First-principles data

## BeHfSi (P63/mmc), (11-20) surface, 5.5 Å film
HISS results
E_vac − EF: 4.3 eV

## intermetallic VCo4Al5 (P4/mmm), (110)-oriented surface, 4.0 Å film
r2SCAN+rVV10 results
E_vac − EF: 4.7 eV

## intermetallic Mg8Ag2In (Imm2), (010)-oriented surface, 21.3 Å film
optB86b-vdW results
remark: doubtful
E_vac − EF: 3.8 eV

## Rh2CoSe6 (C2/m), (110) surface, 7.2 Å film
HSE06 results
E_vac − EF: 5.5 eV

## rhodium platinum germanide RhPtGe (F-43m), (110)-oriented surface, 8.1 Å film
LDA results
E_vac − EF: 5.2 eV

## Fe2Co3Ge (P-3m1), (10-10) surface, 10.3 Å film
HISS results
E_vac − EF: 3.7 eV

## intermetallic PtAg (R-3m), (10-11)-oriented surface, 7.2 Å film
PBEsol results
E_vac − EF: 5.0 eV

## intermetallic SrZnGa (P63/mmc), (11-20)-oriented surface, 4.5 Å film
r2SCAN+SOC results
E_vac − EF: 3.1 eV

## manganese diantimonide (Pa-3), (111)-oriented surface, 3.7 Å film
HSE06 results
E_vac − EF: 4.4 eV

## tungsten tin sulfide WSnS4 (C2/m), freestanding sheet, 4 layers
r2SCAN+D3(BJ) results
E_vac − EF: 6.0 eV

## intermetallic Ag6ZnGa5 (C2/m), (010)-oriented surface, 4.4 Å film
HSE06 results
E_vac − EF: 4.4 eV

## WCr, (001) film, about 12 Å thick, with Ta for the outermost W
r²SCAN results
E_vac − EF: 4.4 eV

## intermetallic VMoRu (P4/nmm), (100)-oriented surface, 6.0 Å film
r²SCAN results
E_vac − EF: 3.9 eV

## niobium chromium nitride Nb4CrN5 (I4/m), (001)-oriented surface, 4.3 Å film
r²SCAN results
E_vac − EF: 2.9 eV

## intermetallic Ru4Rh3Ni (P-6m2), (11-20)-oriented surface, 4.0 Å film
PBEsol results
E_vac − EF: 4.6 eV

## tungsten titanium vanadium oxide W2TiVO8 (Imm2), (010)-oriented surface, 10.1 Å film
HSE06 results
remark: doubtful
E_vac − EF: 4.6 eV

## rock-salt indium arsenide (Fm-3m), (110)-oriented surface, 12.0 Å film
HSE06 results
E_vac − EF: 4.8 eV
experimental value: InAs (F-43m): work function 4.9 eV (single crystal, (110) face, cleaved facet)

## intermetallic MgSc2Au4In, slab model of the (11-20) surface, about 12 Å thick ({110} on the underlying cubic axes), with Ga for the outermost In
r²SCAN results
E_vac − EF: 4.0 eV

## gold tin antimonide Au2SnSb2 (R-3m), (10-11)-oriented surface, 10.6 Å film
MS-B86bl results
E_vac − EF: 4.5 eV

## Zr5GaSn2 (I4/mcm), (101) surface, 12.2 Å film
BEEF-vdW results
E_vac − EF: 3.8 eV

## Ca2Zn3 (Immm), (100) surface, 4.4 Å film
PBEsol results
E_vac − EF: 2.9 eV

## scandium niobium carbide ScNbC2 (P63/mmc), (11-20)-oriented surface, 4.8 Å film
r2SCAN+rVV10 results
E_vac − EF: 3.5 eV

## PtSbTe (P213), (001)-oriented surface, 13.1 Å film
rev-vdW-DF2 results
E_vac − EF: 4.7 eV

## intermetallic Mg2In7 (P-31m), (10-11)-oriented surface, 8.4 Å film
HSE06 results
E_vac − EF: 3.9 eV

## Hf2CSn (R3m), (11-20) surface, 4.9 Å film
HSEsol results
E_vac − EF: 3.5 eV

## MgLa2Al (P4/mmm), (110) surface, 10.7 Å film
HSE06 results
remark: doubtful: the cells may differ in a second way, such as a distortion that only some of them made, so their differences needn't come from the stated change
E_vac − EF: 3.0 eV

## calcium yttrium selenide Ca4YSe5 (I4/mmm), (001)-oriented surface, 14.6 Å film
r²SCAN results
E_vac − EF: 2.4 eV

## intermetallic BaNiGa3 (I4mm), (100)-oriented surface, 6.6 Å film
HSE06 results
E_vac − EF: 3.3 eV

## tantalum molybdenum oxide TaMoO4 (Cmmm), (100)-oriented surface, 13.9 Å film
BEEF-vdW results
E_vac − EF: 4.6 eV

## AgSn2Bi (Cmcm), (001) surface, 12.8 Å film
PBEsol results
E_vac − EF: 4.2 eV

## intermetallic ScZr4In (Cmmm), (010)-oriented surface, 7.1 Å film
mBEEF results
E_vac − EF: 3.7 eV

## V7Ru (I4/mmm), (100) surface, 8.4 Å film
r2SCAN+SOC results
E_vac − EF: 4.8 eV